DFT results

Task: estimate the r2SCAN+rVV10 result for H2 adsorbed on a full inhibitor layer of 1,2,4-triazole (bound by triazole + OH* → C2H2N3* + H2O; 3.4 per nm²) on amorphous SiO2 with 4.1 OH/nm² (supercell area of 1.45 nm²) (remark: this method missed its lab check on layers' densities and losses; one patch of a glass that a learned potential made; the slab has a lower form).
Answer: adsorption energy of the intact molecule, negative when bound -0.09 eV

Q: What does HISS give for a hydrogen interstitial defect in 4H-silicon carbide (P63mc) (spin-polarized, total moment 1 μB at charge state 0 and 0 μB at charge state -1, not the lowest-energy structure but a metastable one at charge state -1) (remark: one charge is never the lowest (negative U); such barriers missed their lab check, and real ones can be far lower)?
A: The electron capture barrier Eb (classical, CCD, initial charge state q = 0) is 0.65 eV, the activation barrier for capture of an electron at charge 0, Marcus model is 0.60 eV and the hole capture barrier from Marcus theory (initial charge state -1) is 0.16 eV.

Task: estimate the DD-PBE0 on HSE06 geometries result for an indium-site vacancy in bixbyite indium oxide (charge 0, spin 1/2, on the In site with 6 O at a mean 2.19 Å, about C2 symmetry, nucleus: In with 6 O at 2.07 to 2.28 Å, 4.43 Å from the atom with the most spin, mean of 2 alike).
Answer: e²Qq/h of ¹¹⁵In 172 MHz and Voronoi spin population of the atom 0.000 electrons

Task: estimate the DFT-PBEsol result for N diffusion along the (10-11)[1-210] symmetric tilt grain boundary in hcp Ru (remark: the same calculation in r2SCAN missed its lab check).
Answer: barrier to interstitial diffusion of N along [1-210] 0.96 eV and barrier to interstitial diffusion of N along [10-1-2] 1.76 eV